DFT results

| Compound | Symmetry | System | Theory | Remark | Result |
|---|---|---|---|---|---|
| gas-phase dissociative ionization e⁻ + c-C4H2F6 → C4H2F5⁺ (SMILES F[C]1CC(F)(F)C1(F)F) + F + 2 e⁻ | - | parent molecule: 1,1,2,2,3,3-hexafluorocyclobutane | PBE0-D3(BJ)//ωB97X-D3(BJ) | - | thermochemical reaction threshold ΔE(0 K) 13.82 eV |
| the reaction CHOH* → CH* + OH* on Si-terminated C49-TiSi2(021) (axes a < c < b) | - | - | harmonic transition-state theory on r2SCAN+rVV10//rev-vdW-DF2 | the same calculation in rev-vdW-DF2 missed its lab check on barriers | log₁₀ of the forward rate constant kf (s⁻¹) at 200 °C 6.5; log₁₀ of the forward rate constant kf (s⁻¹) at 300 °C 7.7; log₁₀ of the forward rate constant kf (s⁻¹) at 400 °C 8.5; log10 of the backward rate constant in site⁻¹ s⁻¹ at 300 °C and unit coverages -14.3 |
| bare RuAl(110) | - | N atom (bonded to H and 2 C, and to Ru of the surface) of intact adsorbed HNEtMe, coverage 1.00 per nm² | PBEsol ΔSCF on r2SCAN+rVV10 geometries | not checked against measurements | core-level N 1s binding-energy shift (relative to N bonded to H and 2 C in gaseous HNEtMe, after adding the adsorbate-free surface's work function) 0.18 eV |
| bare Cu(111) surface | - | reaction Ta(NMe2)5 → Ta(NMe2)4* + NMe2* (Ta(NMe2)5 = pentakis(dimethylamido)tantalum) at a full inhibitor layer of acetic acid (bound by AcOH → C2H3O2* + ½ H2; 6.7 per nm²), less one molecule per cell,, A = 1.48 nm², P = 10 Pa | transition-state theory on rev-vdW-DF2//r2SCAN+rVV10 | not checked against measurements; a surface atom is drawn up, over an unknown barrier; no saddle was found; the inhibitors move aside, over an unknown barrier; the product can fall back, so it assumes a further step that takes 1 s; the products lie above the transition state; with estimated vibrations | log10 of the net rate per site in s⁻¹ at 150 °C, ignoring competing reactions -40.2; log10 of the net rate per site in s⁻¹ at 250 °C, ignoring competing reactions -35.4; log10 of the net rate per site in s⁻¹ at 350 °C, ignoring competing reactions -32.1 |
| a free-standing (111) film of 5 cation layers cut from monoclinic (P21/c) ZrO2 | - | with 6 H2O taken up on each face per 49 Å² cell | r2SCAN on r2SCAN+rVV10 geometries | not checked against measurements; some molecules are loosely bound and turn easily; sensitive to the arrangement of H | unsigned vacuum potential jump ΔV_vac between opposite faces 0.01 eV |
| 2H-aluminum nitride | - | substitutional silicon impurity at the nitrogen site (Si_{N}), charge +2, spin 3/2, about C3v symmetry, nucleus: Al with 3 N at 1.84 Å and 1 Si at 2.39 Å, 2.39 Å from the atom with the most spin, mean of 3 alike | DD-PBE0 on HSE06 geometries | the isotropic part lacks core polarization | ²⁷Al isotropic hyperfine coupling constant 14.9 MHz; ²⁷Al anisotropic hyperfine constant b (A∥ = a + 2b) 6.77 MHz |
| breaking of the W-O bond in a cluster model of WO3, WO2(OH)-OWO2OH, on reaction with OH⁻ in the aqueous phase | - | microsolvated by 4 additional H2O, c(etchant) = 1 mol/L, bond hydrolysis | PBE0-D3(BJ)/SMD//B3LYP-D4 | this method missed its lab check; includes the metal's uptake of water; the metal may hold too few waters; forms with a further bridge, which can be much lower, were left out | free energy of the pre-reaction complex with respect to the isolated reactants at 25 °C -120.9 kJ/mol; ΔG‡ (W–O cleavage, 25 °C, vs. separated reactants) -87.1 kJ/mol; Gibbs energy ΔG of the post-reactive complex relative to the reactants at infinite separation (25 °C) -102.3 kJ/mol |
| bare W(110) surface | - | H2 adsorbed on a full inhibitor layer of methanesulfonic acid (bound by MeSO3H → CH3SO3* + ½ H2; 6.1 per nm²), surface cell area 1.48 nm² | RPBE//r2SCAN+rVV10 | r2SCAN+rVV10 missed its lab check on layers' densities and losses | ΔE_ads for the molecularly adsorbed state (negative = stable) 0.00 eV |
| pristine Mo(110) | - | C atom (in C3H7Si; bonded to 2 H and 2 C) of reacted Si(nPr)Cl3 (split into C3H7Si (on Mo) and 3 × Cl (on Mo)), adsorbed at an areal density of 0.89/nm² | r2SCAN on r2SCAN+rVV10 geometries | other products may be lower | ground-state Bader charge of C 0.07 e |
| the reaction TiCpCl3* + AlH(CH3)2* → TiCpCl2* + AlH(CH3)2Cl* on Al-terminated γ-TiAl(110) | - | - | rev-vdW-DF2 | DFT didn't follow the whole path | breaking Ti-Cl bond distance at the TS 2.44 Å; Cl–Al distance in the transition state, forming bond 3.48 Å; rigid-slab imaginary frequency at the first-order saddle point, given as a positive number 68 cm⁻¹; q_Bader(ads) at the TS -1.62 e; ZPE correction to Ea,fwd 0.03 eV |
| 2H-molybdenum diselenide | P6_3/mmc | substitutional hydrogen impurity at the selenium site (H_{Se}) | G₀W₀@r2SCAN + r2SCAN+rVV10 relaxation energies | not converged with the cell's size; not checked against measurements | (0/1+) level relative to the valence band maximum 0.34 eV |
| amorphous SiO2 surface at a coverage of 4.1 Si-CH3 groups per nm² | - | C atom (in C5H2F6O2; bonded to H and 2 C) of reacted hexafluoroacetylacetone (enol) (turned into C6H5F6O2 (with CH3 from the slab, on Si)), adsorbed at an areal density of 0.69/nm² | HSE06 ΔSCF on r2SCAN+rVV10 geometries | its lab check passed, but had no case like this; one small patch, and a learned potential made the glass; other products may be lower | C 1s XPS peak position on a binding-energy scale zeroed at the adsorbate-free surface's vacuum level and calibrated with one measured line 289.98 eV |